out-diffusion of fluorine at the (0001) face of ruthenium, 1.7 F atoms/nm², from its most stable site 2.15 to 4.3 Å deep to that on the surface
functional: rev-vdW-DF2
remark: not checked against measurements
ZPE-uncorrected overall barrier: 1.33 eV
zero-point vibrational energy (ZPVE) correction to the barrier height: -0.01 eV
attempt frequency ν<sub>0</sub> (T = 300 °C): 6.2e+12 s⁻¹

Si(111) with a full layer of H, one on each top Si atom, etch step (*Si)SiF3 + H(g) → *Si• + SiHF3(g) (H• breaking the last Si-Si back bond), surface unit cell of 1.15 nm²
functional: HSE06-D3(BJ)//r²SCAN+rVV10 with a CCSD(T) cluster correction
remark: this method missed its lab check on barriers; no saddle was found; semilocal DFT tends to lower or remove radicals' barriers
overall barrier height with desorption, max(E<sub>j</sub> − E<sub>i</sub>) for state j after state i: 0.21 eV